Calculations on titanium substituting for aluminum near the interface of amorphous Al₂O₃ on amorphous InGa₃Zn₂O₈ (z = 0.0 Å into a-InGa₃Zn₂O₈ (z = 0 at interface 1), bonding neighbors: 5 O) with TASK (remark: one site in one model; shallow levels aren't counted) yield a stable charge across the gap of amorphous InGa3Zn2O8 of 1 e.